Computed values

## SiH2(N(CH3)2)(NH2) + NH3 → SiH(N(CH3)2)(NH2)2 + H2 (gas phase)
PBE0-D3(BJ)//ωB97X-D3(BJ) results
reaction enthalpy at 298 K: -56.6 kJ/mol

## OH adsorbed on GaN(10-10) with one NH2 on each top Ga and one H on each top N, 1.01 intact molecules per nm²
ωB97M-V//r2SCAN+rVV10 results
remark: not checked against measurements; at best metastable, as a reacted form is lower in r2SCAN+rVV10
adsorption energy (negative if bound): -0.46 eV